Calculated properties

When Rh(acac)3 adsorbed on Rh(111) precovered with 2.5 CH3 per nm² (1.57 nm² cell, acac: acetylacetonate) is calculated with rev-vdW-DF2 (remark: the search may have missed a lower arrangement of the layer), the shortest C–Rh bond length between adsorbate and surface is 2.15 Å, the shortest O–Rh bond length between adsorbate and surface is 2.04 Å, the longest carbon-carbon bond length in the adsorbate is 1.52 Å, the r_max(Rh–O), adsorbate-internal bonds is 2.09 Å and the r_max(C–O), adsorbate-internal bonds is 1.41 Å.